{"compound": "isolated slab with 4 metal-atom layers built from bulk P21/c HfO₂ in the (001) orientation", "system": "with 2 H2O taken up on each face per 26 Å² cell", "method": "r2SCAN on r2SCAN+rVV10 geometries", "remark": "the same calculation in r2SCAN+rVV10 missed its lab check", "surface energy γ (mean of both faces, relative to the crystal and free H2O at 0 K) [J/m^2]": -0.08, "mean H₂O uptake energy per molecule, relative to the adsorbate-free film (negative if downhill) [eV]": -1.501}
{"compound": "free-standing (112) slab of tetragonal (P42/nmc) ZrO₂ with 12 cation layers", "system": "indexed on a 3.6 × 3.6 × 5.2 Å cell, bare", "method": "PBEsol on r2SCAN+rVV10 geometries", "remark": "not checked against measurements", "surface energy γ (mean of both faces) [J/m^2]": 1.56, "energy difference E − Em (m: bulk monoclinic P21/c phase) [meV per cation]": 379.3, "ΔE_bulk of the parent phase relative to the m-phase (P21/c) [meV per cation]": 78.7, "magnitude of the vacuum-level step across the film [eV]": 0.00}
{"compound": "vacuum-separated Hf₀.₅Zr₀.₅O₂ (011) slab containing 8 cation planes and constructed from the non-centrosymmetric orthorhombic structure (space group Pca2_1)", "system": "polar axis c, Hf and Zr in alternate planes, with 1 × (NH2⁻ added on the positive face and H⁺ added on the negative face) per 37 Å² cell", "method": "r2SCAN on r2SCAN+rVV10 geometries", "remark": "not checked against measurements", "surface energy γ (mean of both faces, relative to the crystal and free NH3 at 0 K) [J/m^2]": 1.31, "relative energy (references: bulk monoclinic P21/c and free NH₃, 0 K) [meV per cation]": 439.0, "ΔE_bulk of the parent phase relative to the m-phase (P21/c) [meV per cation]": 54.6}